First-principles data

reaction N2H4* + Br* → NH2NH* + HBr* on the Mo(321) surface by r2SCAN+rVV10//rev-vdW-DF2 (remark: not checked against measurements) -> energy change of the surface reaction, each species adsorbed on its own 1.74 eV
bare Ru(0001) slab, reaction [C2H3N3]* + Ru(tmm)(CO)3 → [C2H3N3]Ru(tmm)(CO)2* + CO (Ru(tmm)(CO)3 = tricarbonyl(trimethylenemethane)ruthenium) at a full inhibitor layer of 1,2,4-triazole (bound by triazole → C2H3N3*; 3.8 per nm²), surface cell area 1.57 nm² by r2SCAN+rVV10 (remark: not checked against measurements; the separated products may be too high) -> ΔE_rxn (separated reactants → separated products) 0.73 eV
reaction MeCpH* → (MeCp)* + H* on Rh(111), MeCpH: 1-methylcyclopentadiene by RPBE//rev-vdW-DF2 (remark: not checked against measurements) -> energy change of the surface reaction, each species adsorbed on its own -0.51 eV
reaction IrF6* + Si* → IrF5* + SiF* on the Ir(111) surface by rev-vdW-DF2 (remark: this method puts whole depositions too far uphill) -> energy change of the surface reaction, each species adsorbed on its own -2.69 eV
amorphous SiO2 surface with an OH density of 4.1 nm⁻², reaction OH* + EtOH → OEt* + H2O (EtOH = ethanol), surface cell area 1.45 nm² by r2SCAN+rVV10 (remark: not checked against measurements; one patch of a glass that a learned potential made; the gaseous product is hardly bound there; the slab has a lower form) -> E(adsorbed products) − E(separated reactants) -0.18 eV
bare W(110) slab, reaction [C4H3N]H* + HfCp(NMe2)3 → [C4H3N]Hf(C5H5)(NMe2)2* + HNMe2 (HfCp(NMe2)3 = (cyclopentadienyl)tris(dimethylamido)hafnium) at a full inhibitor layer of pyrrole (bound by pyrrole → C4H4N* + ½ H2; 4.7 per nm²), less one molecule per cell,, surface cell area 1.48 nm² by optB88-vdW//r2SCAN+rVV10 (remark: not checked against measurements) -> E(adsorbed products) − E(separated reactants) -0.71 eV, ΔE_rxn (separated reactants → separated products) -0.40 eV
the reaction CHC(O)O* → CHCO* + O* on Cu(111) by r2SCAN+rVV10//rev-vdW-DF2 (remark: not checked against measurements) -> energy change of the surface reaction, each species adsorbed on its own -0.01 eV